formula & system & theory & remark & log10(k/s⁻¹) at 400 °C & log10(k/s⁻¹) at 600 °C & log10(k/s⁻¹) at 800 °C & log10(k/s⁻¹) at 1000 °C \\
\hline
otherwise uncovered Si$_{0.5}$Ge$_{0.5}$(001)-2×1, commensurate with the silicon lattice at −2.0% strain & reaction SH* → S* + H* (decomposition of an adsorbed fragment; the group's H moves to a surface Si atom that is two bonds from its site) at the two atoms of one dimer (Si-SH and Si-H), 2.36 nm² cell & transition-state theory on RPBE//r²SCAN+rVV10 & r2SCAN+rVV10 missed its lab check on barriers; one random arrangement of the alloy; the reference surface relaxed to a lower form & 8.4 & 9.3 & 9.9 & 10.3 \\